First-principles data

With PBEsol ΔSCF on HSE06 geometries, we obtain for an O atom (bonded to 2 Si at 1.64 Å with an angle of 176°; 1.0 Å from the defect's centre; 1.0 Å into the Si from the interface) at a Si vacancy (charge -2; 0.6 Å into the Si from the interface) in a stack of Si4O5N2 on Si(001) (remark: atoms' shifts narrowly missed their lab check; one small model of the interface; atoms move off their sites) a core-level O 1s binding-energy shift (relative to the same atom without the defect) of -1.20 eV, an initial-state part of the O 1s shift (relative to the same atom without the defect) of -0.59 eV and a final-state (screening) part of the O 1s shift (relative to the same atom without the defect) of -0.61 eV.

With HSE06 ΔSCF on r2SCAN+rVV10 geometries, we obtain for an O atom (bonded to Mo, and to Hf of the surface) of intact adsorbed MoO2Cl2 on bare monoclinic-phase HfO2 (001) substrate (at a coverage of 0.95/nm²) (remark: not checked against measurements; the surface is metastable, as it has a lower form; partly dissociated, with a bond stretched by over 18%; at best metastable, as a reacted form is lower; a bond of the surface opens) a core-level O 1s binding-energy shift (relative to O bonded to Mo in gaseous MoO2Cl2) of -2.06 eV.

Calculations on an O atom (neighbours Zn at 1.95 Å (which has 4 O), Zn at 2.01 Å (4 O), In at 2.04 Å (4 O), Zn at 2.34 Å (5 O); 3.06 Å from the defect) at an O vacancy (charge 0; the missing O was bonded to 3 In and 1 Zn; nearest metals Zn at 1.7 Å, In at 2.1 Å, In at 2.1 Å, In at 2.6 Å and In at 3.5 Å) in amorphous multicomponent oxide with In, Ga and Zn cations in a mole ratio of 2:1:1 with LAK ΔSCF on r2SCAN geometries (remark: not checked against measurements; a learned potential made the glass) yield a core-level O 1s binding-energy shift (relative to its element's mean in the defect-free film) of -0.06 eV.

Calculations on an O atom (bonded to 2 Si at 1.64 to 1.70 Å with an angle of 128°; 3.2 Å from the defect's centre; 1.4 Å into the amorphous SiO2 from the Si/SiO2 interface at the channel's upper face) at a Si dangling bond (backed by three Si) (charge -1; 0.4 Å into the Si from the Si/SiO2 interface at the channel's upper face) in a stack of Si(001)/SiO2/HfO2 structure with lanthanum incorporated in the gate dielectric with r2SCAN ΔSCF on HSE06 geometries (remark: atoms' shifts narrowly missed their lab check; one small model of the interface) yield a core-level O 1s binding-energy shift (relative to the same atom without the defect) of -0.46 eV.

With r2SCAN ΔSCF, we obtain for an O atom (of a hydroxyl; neighbours Zn at 2.05 Å (which has 5 O), In at 2.21 Å (5 O), In at 2.37 Å (6 O); H at 0.981 Å; 0.98 Å from the defect) at interstitial H (charge +1; as a hydroxyl; nearest metals In at 2.6 Å, In at 2.6 Å, Zn at 2.8 Å, In at 2.8 Å and Zn at 3.0 Å) in a-InGaZnO4 at a low density of 4.75 g/cm³ (remark: a learned potential made the glass; without the cell's charged background, about 0.2 eV higher per unit of positive charge) a core-level O 1s binding-energy shift (relative to its element's mean in the defect-free film) of 1.24 eV.

Calculations on an O atom (bonded to 2 Si at 1.62 to 1.63 Å with an angle of 130°; 0.6 Å into the amorphous SiO2 from the interface) in a stack of SiO2/4H-SiC(11-20) system with nitrogen incorporation with HSE06 ΔSCF (remark: atoms' shifts narrowly missed their lab check; one small model of the interface) yield a core-level O 1s binding-energy shift (relative to the mean line inside the amorphous SiO2) of -0.55 eV.

With PBEsol ΔSCF on r2SCAN+rVV10 geometries, we obtain for an O atom (in OH; bonded to H, and to Si of the surface; donating an H bond to O) of reacted H2O2 (split into OH (on Si) and CH4O (with CH3 from the slab, with no bond to the surface)) on amorphous SiO2 bearing 4.1 silicon-bound CH3 groups per square nanometer (at a coverage of 0.69/nm²) (remark: not checked against measurements; one small patch, and a learned potential made the glass; other products may be lower) a core-level O 1s binding-energy shift (relative to O bonded to H and O in gaseous H2O2) of -4.03 eV.

With PBEsol ΔSCF on HSE06 geometries, we obtain for an O atom (bonded to 2 Al at 1.76 to 1.91 Å and 1 In at 2.11 Å; 0.9 Å into the amorphous Al2O3 from the interface) in a stack of a-Al2O3/a-InGa3Zn2O8 stack (remark: atoms' shifts narrowly missed their lab check; one small model of the interface; includes this model's interface dipole) a core-level O 1s binding-energy shift (relative to the mean line inside the amorphous InGa3Zn2O8) of -0.19 eV, an initial-state part of the O 1s shift (relative to the mean line inside the amorphous InGa3Zn2O8) of -0.75 eV and a final-state (screening) part of the O 1s shift (relative to the mean line inside the amorphous InGa3Zn2O8) of 0.56 eV.

Calculations on an O atom (neighbours Ga at 1.84 Å (which has 4 O), Ga at 1.88 Å (4 O), Zn at 1.98 Å (4 O); 3.63 Å from the defect) at an O vacancy (charge 0; the missing O was bonded to 2 Ga and 1 Zn; nearest metals Ga at 1.3 Å, Ga at 1.3 Å, Zn at 3.0 Å, Zn at 3.0 Å and Zn at 3.5 Å) in amorphous multicomponent oxide with In, Ga and Zn cations in a mole ratio of 1:3:6 with r2SCAN ΔSCF (remark: not checked against measurements; a learned potential made the glass; includes a lasting rearrangement of the glass) yield a core-level O 1s binding-energy shift (relative to its element's mean in the defect-free film) of 0.01 eV.

Calculations on a hydroxyl's O at interstitial H (charge -1; with two electrons trapped on metals) in amorphous multicomponent oxide with In, Ga and Zn cations in a mole ratio of 1:3:2 with r2SCAN ΔSCF (remark: a learned potential made the glass; without the cell's charged background, about 0.2 eV higher per unit of positive charge; some sites may ionize in a larger cell; some sites include a lasting rearrangement of the glass; most sites are probably less stable than at charge +1) yield a core-level O 1s binding-energy shift (relative to its element's mean in the defect-free film, mean over 21 sites) of 0.86 eV, a core-level O 1s binding-energy shift (relative to its element's mean in the defect-free film, lowest of 21 sites) of -0.20 eV, a core-level O 1s binding-energy shift (relative to its element's mean in the defect-free film, highest of 21 sites) of 1.62 eV, a core-level O 1s binding-energy shift (relative to its element's mean in the defect-free film, mean over the 7 sites where it's bonded to 1 Ga and 1 Zn) of 0.90 eV and a core-level O 1s binding-energy shift (relative to its element's mean in the defect-free film, mean over the 3 sites where it's bonded to 1 In, 1 Ga and 1 Zn) of 0.22 eV.

With HSE06 ΔSCF on r2SCAN geometries, we obtain for an O atom (neighbours Ga at 1.85 Å (which has 4 O), Ga at 1.91 Å (4 O), In at 2.29 Å (5 O); 1.82 Å from the defect) at an O vacancy (charge +2; the missing O was bonded to 1 In, 2 Ga and 1 Zn; nearest metals Ga at 1.9 Å, Ga at 2.2 Å, Zn at 2.3 Å, In at 2.7 Å and Ga at 3.0 Å) in amorphous In-Ga-Zn oxide (In:Ga:Zn = 2:3:1) (remark: not checked against measurements; a learned potential made the glass; without the cell's charged background, about 0.2 eV higher per unit of positive charge) a core-level O 1s binding-energy shift (relative to its element's mean in the defect-free film) of 0.83 eV.

With PBEsol ΔSCF on r2SCAN geometries, we obtain for the vacancy-aluminum pair (V_{N}–Al_{Si}) in sinoite (Si2N2O) (charge 0, atom: O with 1 Si at 1.61 Å and 1 Al at 1.67 Å, 1.7 Å from the defect) (remark: such values missed their lab check) a core-level O 1s binding-energy shift (relative to the perfect crystal) of -0.63 eV.